PBEsol on HSE06 geometries run on alpha-Al2O3, Ta_i center, charge 0, spin 1/2, about C1 symmetry, nucleus: Al with 5 O at 1.78 to 2.06 Å, 2.31 Å from the atom with the most spin finished: ²⁷Al nuclear quadrupole coupling constant (NQCC) = -12.0 MHz, N↑ − N↓ in the atom's Voronoi cell = 0.014 electrons
PBEsol on HSE06 geometries run on AlN, Vac_N-Ga_Al complex, charge -2, spin 1/2, about Cs symmetry, nucleus: Al with 4 N at 1.86 to 1.90 Å, 5.25 Å from the atom with the most spin, mean of 2 alike finished: ²⁷Al nuclear quadrupole coupling constant (NQCC) = -2.81 MHz, N↑ − N↓ in the atom's Voronoi cell = 0.011 electrons